R-3m RbNdSe<sub>2</sub>(0001) contacted by Fm-3m InTe(111) by r2SCAN+rVV10 with HSE06 band edges (remark: this method failed a lab check: a barrier's change between two metals on one substrate; 4f levels left out) → electron barrier 2.46 eV, hole barrier 0.05 eV
Gd<sub>3</sub>Si<sub>5</sub> in contact with Si(110) by r2SCAN with HSE06 band edges (remark: this method failed its lab check; 4f levels left out) → electron barrier 0.42 eV, hole barrier 0.70 eV